DFT results

- Ni3Zn (I4/mmm), (110) surface: r²SCAN work function Φ 4.28 eV